DFT results

cubic Co3Si (Pm-3m), (311) facet, 10.4 Å thick by MACE-MPA-0 (machine-learned potential) => surface energy 2.45 J/m²
NbCo2Al3 (P4/mmm), (110) surface, 4.0 Å film by HSE06 (remark: doubtful: it includes the strain energy of another functional's geometry) => surface energy 2.24 J/m²
tetragonal GaAgBaGe2 (I-4m2), (100) facet, 9.2 Å thick by PET-MAD-S 1.6 (machine-learned potential) => surface energy 0.71 J/m²
cubic ZnCuAs (F-43m), (110) facet, 10.1 Å thick by MS-PBEl (remark: doubtful: it includes the strain energy of another functional's geometry) => surface energy 0.76 J/m²
tetragonal ordered Zr0.8Ti0.2Zn (P4/mmm), (101) facet, 12.7 Å thick by PET-OMAD-S (machine-learned potential) => surface energy 1.94 J/m²
tetragonal Au4PtY5 (P4/mmm), (101) facet, 10.4 Å thick by HSE06 (remark: doubtful: it includes the strain energy of another functional's geometry) => surface energy 1.28 J/m²
tetragonal NiRu4Zr5 (P4/mmm), (110) facet, 9.1 Å thick by LDA (remark: doubtful: it includes the strain energy of another functional's geometry) => surface energy 2.37 J/m²
tetragonal ZnMn2V (P4/mmm), (110) facet, 4.1 Å thick by r²SCAN (remark: doubtful) => surface energy 1.74 J/m²